DFT results

RbBrCl2 (space group R-3m) by DFT (LDA) => Debye temperature from elastic constants 175.6 K
ZrNbRu (space group I4mm), on the lattice of TaNbRu by PET-MAD-S 1.6 (machine-learned potential) (remark: without LO-TO splitting) => ω_max(Γ) 287 cm^-1
Y2AgAuS4 (space group Pm) by DFT-PBEsol => polycrystalline transverse sound velocity 1.428 km/s, Debye temperature from elastic constants 170.8 K
InAlBSb3 (space group Cm) by PET-OMAD-S (machine-learned potential) (remark: without LO-TO splitting) => ω_max(Γ) 527 cm^-1